DFT results

Crystal	Space group	Case	Functional	Volume [Å³ per atom]
tetragonal LaBiGa₂O₆	P4/mmm	under 10 GPa	SevenNet-l3i5 (machine-learned potential)	11.3
hexagonal WMoTe₄	P-6m2	+1% equibiaxial strain in (0001)	rev-vdW-DF2	25.8
FeCo4Ni	P3m1	-	optB88-vdW	10.9
CuAu-I ordered InGaAs₂	-	-	LAK	26.8
Hg2STe	P-4m2	-0.5% biaxial strain in the (001) plane	r2SCAN	30.5
tetragonal Gd₂SiWO₈	I-4	under 4 GPa	PBEsol	11.6
cubic Tl₂MgZnH₆	Fm-3m	-	PET-MAD-S 1.6 (machine-learned potential)	12.3
trigonal Hg₃S₂Te	P3m1	-	PET-OMat-S (machine-learned potential)	30.2